Calculated properties

We ran harmonic transition-state theory on optB88-vdW//rev-vdW-DF2 on the surface reaction CH3CH(CH3)OH_ads → CH3CH(CH3)O_ads + H_ads on Mo(110) with 8.0 × 10¹⁴ cm⁻² of preadsorbed Cl (1.12 nm² surface supercell) (remark: the same calculation in rev-vdW-DF2 missed its lab check on clean surfaces' barriers; any barrier to entering the layer is left out; may be too fast, as any rise to the separated fragments isn't counted) and found that its common logarithm of the reaction probability per surface collision from the gas phase at 300 °C, layer blocking not included is -5.5. We ran harmonic transition-state theory on optB88-vdW//rev-vdW-DF2 on H abstraction from BH3* forming BH2* and H* on Ru(10-15) functionalized with 1.8 acac per nm² (1.69 nm² cell, acac: acetylacetonate) (remark: the same calculation in rev-vdW-DF2 missed its lab check on clean surfaces' barriers; the barrier may be too high, as the path starts above the reactants' lowest state; any barrier to entering the layer is left out) and found that its common logarithm of the reaction probability per surface collision from the gas phase at 300 °C, layer blocking not included is 0.0.